First-principles data

Cu₃Ag₂ (No. 123), (100)-oriented surface, t_film = 6.9 Å / HSE (remark: doubtful: it includes the strain energy of another functional's geometry) / surface energy: 1.1 J/m2
Cu₄Ni (No. 139), (101)-oriented surface, t_film = 5.0 Å / GGA-PBEsol / surface energy: 2.1 J/m2
PdSrSi₃ (No. 107), (100)-oriented surface, t_film = 6.4 Å / r²SCAN / surface energy: 0.9 J/m2
AuBa₂O₂I (No. 166), (11-20)-oriented surface, t_film = 10.8 Å / rev-vdW-DF2 (remark: doubtful: it includes the strain energy of another functional's geometry) / surface energy: 0.5 J/m2